First-principles data

Formula, Symmetry, System, Theory, Result, expt.
NiAs-type CrTe, P63/mmc, -3% biaxial strain in the (0001) plane, DFT-LDA, "near-Fermi-level density of states (DOS, window half-width ≈ 0.2 eV) 0.709 states/eV per atom; average band velocity magnitude at E_F 3.707 10⁵ m/s; degree of spin polarisation around E_F 32.39 %; maximum site-projected spin moment 3.533 μ_B", "unstrained CrTe (NiAs type, P63/mmc): ordered moment 2.45 μB (for Cr)"
ordered Ge₀.₂₅Si₀.₇₅, "P2/m, no. 10", +1% uniaxial strain along [100], HSE06@PBE, computed minimum direct band gap 1.014 eV, -
PtSeTe, "P3m1, no. 156", -, PBE+D3(BJ), formation energy from the elements -0.38 eV/atom, -
MnP-type FeAs, "Pnma, no. 62", +2.4% biaxial strain in the (010) plane, r2SCAN meta-GGA, magnetic moment 0.00 μB per atom, -